DFT results

| crystal | symmetry | functional | remark | E_mix (ref. CsAuBr₃ and CsAuI₃, both I4/mmm) [meV per atom] |
|---|---|---|---|---|
| Au₄Cs₄I₇Br₅ | Cmm2 | WC | doubtful: it includes the strain energy of another functional's geometry | -0.921 |